Calculated properties

At the r2SCAN+rVV10 level, the reaction O-H* + Ru(EtCp)2 → O-Ru(EtCp)* + EtCpH (Ru(EtCp)2 = bis(ethylcyclopentadienyl)ruthenium) on OH-terminated amorphous Ta₂O₅ (4.7 OH nm⁻²) (1.27 nm² of surface per supercell) (remark: not checked against measurements; one patch of a glass that a learned potential made; the slab has a lower form) shows a ΔE_rxn (separated reactants → adsorbed products) of -0.10 eV, a reaction energy from the separated reactants to the separated products of 0.91 eV and a product desorption energy of 1.01 eV.
At the RPBE-D3//r2SCAN+rVV10 level, SiMe3(OEt) adsorbed on hydroxylated α-Al2O3(0001), with 15.3 bridging OH per nm² (molecularly adsorbed at 0.73 per nm²) (remark: not checked against measurements) shows an adsorption energy E_ads (negative = exothermic) of -0.87 eV.
At the PBEsol ΔSCF on HSE06 geometries level, a Hf atom (bonded to 6 O at 1.99 to 2.15 Å; 4.2 Å into the amorphous HfO2 from the SiO2/HfO2 interface nearest the channel's upper face) in a stack of HfO2/SiO2 on Si(001) (model 2) (remark: atoms' shifts narrowly missed their lab check; one small model of the interface; a final state kept from drawing electrons into an empty level; the frozen core made Hf's shifts 21% too large in test molecules) shows a core-level shift (CLS) of Hf 4f from its mean binding energy at interior sites of the amorphous HfO₂ of -0.26 eV, an initial-state Hf 4f CLS (vs. a-HfO₂ interior average) of -0.27 eV and a core-hole screening contribution to the Hf 4f shift with respect to the average line in the interior of the amorphous HfO₂ of 0.01 eV.
At the PBE0-D3(BJ)//ωB97X-D3(BJ) level, the gas-phase dissociative electron attachment e⁻ + Ru(CO)(NH3) → Ru(NH3)⁻ (as loosely held pieces) + CO (remark: not checked against measurements) shows an Eth (thermochemical, 0 K) of 2.32 eV.